First-principles data

crystal & symmetry & system & lab value & functional & calculated band gap [eV] \\
\hline
Nb2CO2 & - & sheet & - & DFT (r2SCAN) & 0.00 \\
cubic double perovskite Ba2ZnWO6 & - & - & - & GW (G0W0@PBE) & 4.38 \\
C2 Ge2 Hf3 Sn1 & Pmm2 & - & - & DFT (PBEsol) & 0.00 \\
intermetallic Au3Ag2In2Sn2 & Imm2 & ε_biax = -2.25% in the (100) plane & - & PW91 & 0.00 \\
Bi1 S3 Sb1 & C2/m & - & - & HSE06@PBE & 1.06 \\
wurtzite GaAs & - & - & GaAs (F-43m): band gap 1.43 eV (bulk) & MS2 & 0.85 \\
intermetallic TiZn & Pm-3m & lattice fixed to that of MnZn & - & HSEsol & 0.00 \\
C1 Cr4 N3 & Cmmm & - & - & DFT-LDA & 0.00 \\